Simulation summary

Within HSE06, Pt₂GaSb (space group P6̄m2, No. 187) is found to have a computed energy gap of 0.00 eV. Within r2SCAN, Ti3PbC2 (space group P63/mmc) is found to have a computed energy gap of 0.00 eV. Within r2SCAN, YNiSn (space group P6̄2m, No. 189) is found to have a computed energy gap of 0.00 eV. Pt₂InGa (space group Pmmn, No. 59) was studied in r2SCAN, where its computed energy gap equals 0.00 eV. YScPdPt (space group F4̄3m, No. 216) was studied in r2SCAN, where its computed energy gap equals 0.00 eV. SrCaTi₂N₄ (space group P4mm, No. 99) was studied in HSE06, where its computed energy gap equals 1.94 eV. Rb₂NpCl₄F₂ (space group C2/m, No. 12) was studied in HSE06, where its computed energy gap equals 3.76 eV. GeSi (space group Pmma, No. 51) was studied in GW (G0W0@r²SCAN), where its computed energy gap equals 1.04 eV. Experimentally, Si0.5Ge0.5 (alloy, amorphous) has an optical gap of 1.45 eV (film, hydrogenated a-Si,Ge:H, about 50 at.% Ge, glow discharge, Tauc plot). Within HSE06, SrMoO3 (space group P-1) is found to have a computed energy gap of 1.14 eV. Within HSE06, PrMnGeO₅ (space group P1̄, No. 2) (remark: 4f levels left out) is found to have a computed energy gap of 2.99 eV. In₂RhS₄ (space group Imma, No. 74) was studied in HSE06, where its computed energy gap equals 0.00 eV. AlCrGeO6 (space group P42nm) was studied in HSE06, where its computed energy gap equals 0.71 eV. Within r2SCAN, CeAc₂PaN₄ (space group P2/m, No. 10) is found to have a computed energy gap of 0.00 eV. Within HSE06, CaCo₂Mn₄O₁₂ (space group P1, No. 1) is found to have a computed energy gap of 3.30 eV. Within r2SCAN, Ca₂RuPtSn₄ (space group Amm2, No. 38) is found to have a computed energy gap of 0.00 eV. Sr₂Ru₂O₇ (space group Fd3̄m, No. 227) was studied in HSE06, where its computed energy gap equals 0.00 eV.